Computed values

formula, symmetry, case, method, remark, result, experiment
K₂SeBr₆, Fm-3m, -, GGA-PBEsol, -, length of lattice vector a 10.35 Å; density 3.814 g/cc; mean nearest-neighbour (NN) spacing 2.808 Å; shortest K–X distance (X in the first shell) 3.659 Å; maximum first-shell K–neighbour separation r_max 3.659 Å, a = 10.36 Å (K2PtCl6 type)
LaYAl₂O₆, P-3m1, -, GGA-PBE, -, volume 12.9 A^3/atom, -
TiSiC2, P63mc, -, PET-OMAD-S (machine-learned potential), -, K0 181 GPa, -
cubic PbZrO₃, Pm-3m, -, LAK, -, Hill-averaged shear modulus GH 83.88 GPa; Young's modulus E in the Hill approximation 214.9 GPa; C11 307.2 GPa; C12 92.03 GPa; C44 70.96 GPa, "C11 = 180.3 GPa (cubic perovskite, single crystal, paraelectric phase, softened close to the antiferroelectric transition temperature, Brillouin light scattering), C44 = 62.6 GPa (cubic perovskite, single crystal, paraelectric phase, close to the antiferroelectric transition temperature, Brillouin light scattering)"
RuCoPtNi, P4mm, -, GGA-PBE, doubtful, net magnetic moment μ 0.00 μB per atom, -
ordered AlSe₀.₅S₀.₅, P-6m2, "+2.4% biaxial strain in the (0001) plane, other dimensions held", HSE06@PBE, -, computed minimum direct band gap 2.776 eV, -
WGeSi, P4/mmm, -, GGA-PBEsol, -, length of lattice vector a 3.257 Å; c 8.014 Å; density 11.12 g/cc; mean nearest-neighbour (NN) spacing 2.629 Å, -
Ca₂RuTaO₆, P4/mmm, on the lattice of Sr2RuTaO6, GGA-PBEsol, -, net magnetic moment μ 0.10 μB per atom, -
zinc-blende CdTe, F-43m, -, Stillinger-Weber (force field), -, θD from elastic constants 189.2 K, "Debye temperature = 160 K (calorimetric, limit T to 0 K)"
Sn2SSe, Pmn21, -, rVV10, -, minimum optical phonon frequency ω_min at the Γ point (imaginary modes negative) 31.01 1/cm, -
trigonal Te, P3221, "+1.6% uniaxial strain along [11-20], other dimensions held", WC, -, strain energy per atom 1.604 meV/atom; uniaxial tensile stress (negative in compression) 1.037 GPa, -
Li₂TaAsO₆, R3, "+2.4% biaxial strain in the (0001) plane, other dimensions held", HSE06@PBE, -, computed electronic band gap 4.11 eV, -